crystal, method, remark, adsorption energy referenced to the isolated gas-phase atom (negative if bound) [eV]
single copper adatom on W(110) whose surface layer is a quarter Mn, RPBE, the same calculation in r2SCAN+rVV10 missed its lab check on metal adatoms; the added element's arrangement is assumed, -3.092
single ruthenium adatom on Cu(100) whose surface layer is a quarter Ag, RPBE, "the same calculation in r2SCAN+rVV10 missed its lab check on metal adatoms; the adatom is metastable, as it's lower once it enters or rearranges the surface; the added element's arrangement is assumed", -2.910
Mo/Ru(0001) (single adatom), RPBE, the same calculation in r2SCAN+rVV10 missed its lab check on metal adatoms, -4.798
single Ru adatom on one pseudomorphic layer of W grown on Mo(110), PBEsol, the same calculation in r2SCAN+rVV10 missed its lab check on metal adatoms; the added element's arrangement is assumed, -7.577
single copper adatom on Co(0001) whose surface layer is a quarter In, RPBE, the same calculation in r2SCAN+rVV10 missed its lab check on metal adatoms; the added element's arrangement is assumed, -2.644